DFT results

Calculations on one Cu atom on free-standing monolayer 1H-WS2 with one S vacancy in the upper face with r²SCAN+rVV10 (remark: not checked against measurements) yield a barrier to pass through the sheet from where it lands (from above) of 5.57 eV and a barrier to pass through the sheet from where it lands (from below) of 4.33 eV.

Calculations on single-atom Li on a suspended graphene monolayer with a 21.8° misorientation tilt grain boundary built from pentagons and heptagons with rev-vdW-DF2 on r²SCAN+rVV10 geometries (remark: not checked against measurements) yield a barrier to pass through the sheet from where it lands of 3.43 eV.

With rev-vdW-DF2 on r²SCAN+rVV10 geometries, we obtain for single K atom on unsupported 1H-phase WS2 monolayer with one W atom removed (remark: not checked against measurements) a barrier to pass through the sheet from where it lands of 2.94 eV.

Calculations on Rh adatom on freestanding 1T-PtSe2 (monolayer) with an isolated Pt vacancy with HSE06+rVV10 on r²SCAN+rVV10 geometries (remark: not checked against measurements; may not be converged; a trap on the path costs more to leave; from below, a trap on the path costs more to leave; leaving the opening costs more) yield a barrier to pass through the sheet from where it lands (from below) of 3.21 eV.

With r²SCAN+rVV10, we obtain for one Cr atom on free-standing monolayer 1H-WSe2 with a vacancy of one W and all its six Se neighbours (remark: not checked against measurements; the empty opening is metastable; the atom falls into the opening, which then holds it; leaving the opening costs more) a barrier to pass through the sheet from where it lands of 0.00 eV.

With rev-vdW-DF2 on r²SCAN+rVV10 geometries, we obtain for one W atom on free-standing monolayer 1H-MoSe2 with a vacancy of one Mo and all its six Se neighbours (remark: not checked against measurements; the empty opening is metastable; leaving the opening costs more) a barrier to pass through the sheet from where it lands of 1.04 eV and a barrier to pass through the sheet from its deepest site of 0.95 eV.

With HSE06+rVV10 on r²SCAN+rVV10 geometries, we obtain for one Re atom on free-standing pristine monolayer 1H-MoS2 (remark: not checked against measurements; the top is a crossing of two electronic states; a trap on the path costs more to leave; assumes that the spin changes freely) a barrier to pass through the sheet from where it lands of 0.94 eV.

Calculations on a single Cl atom on freestanding pristine hexagonal 2L-SiO2 with RPBE-D3(0) on r²SCAN+rVV10 geometries (remark: r2SCAN+rVV10 missed the one such barrier measured; the atom probably desorbs more easily than it passes; partly strain, at r2SCAN+rVV10's lattice constant) yield a barrier to pass through the sheet from where it lands of 0.95 eV and a barrier to pass through the sheet from its deepest site of 0.93 eV.

Calculations on isolated Ca atom on suspended pristine bilayer SiO2 (hexagonal) with RPBE on r²SCAN+rVV10 geometries (remark: not checked against measurements) yield a barrier to pass through the sheet from where it lands of 1.74 eV.

With RPBE on r²SCAN+rVV10 geometries, we obtain for a single Mo atom on unsupported monolayer hexagonal BN with one B vacancy at 2% equibiaxial tensile strain (remark: not checked against measurements; leaving the opening costs more) a barrier to pass through the sheet from where it lands of 1.85 eV.

Calculations on an isolated Ru atom on suspended defect-free single-layer h-BN, strained 2% biaxially in tension with rev-vdW-DF2 on r²SCAN+rVV10 geometries (remark: not checked against measurements) yield a barrier to pass through the sheet from where it lands of 5.03 eV.

With HSE06+rVV10 on r²SCAN+rVV10 geometries, we obtain for one Re atom on free-standing monolayer 1H-WS2 with two S vacancies, one in each face and as close as they can be (remark: not checked against measurements; assumes that the spin changes freely; leaving the opening costs more) a barrier to pass through the sheet from where it lands of 3.02 eV.

With HSE06+rVV10 on r²SCAN+rVV10 geometries, we obtain for single platinum adatom on suspended monolayer MoTe2 (1H polytype) without defects (remark: not checked against measurements; a trap on the path costs more to leave) a barrier to pass through the sheet from where it lands of 0.99 eV.

Calculations on one Pd atom on free-standing monolayer h-BN with a four-atom hole (one N and its three neighbours) with rev-vdW-DF2 on r²SCAN+rVV10 geometries (remark: not checked against measurements; the top is a crossing of two electronic states; assumes that the spin changes freely; leaving the opening costs more) yield a barrier to pass through the sheet from where it lands of 0.03 eV.

With RPBE on r²SCAN+rVV10 geometries, we obtain for one Ag atom on suspended single-layer 1H-WSe2 with two adjacent Se2 double vacancies, each an empty column (remark: not checked against measurements) a barrier to pass through the sheet from where it lands of 2.47 eV.

With HSE06+rVV10 on r²SCAN+rVV10 geometries, we obtain for lone antimony atom on a free-standing one-layer GaS membrane with one missing S atom in the top face (remark: not checked against measurements; may not be converged) a barrier to pass through the sheet from where it lands (from above) of 3.98 eV and a barrier to pass through the sheet from where it lands (from below) of 1.24 eV.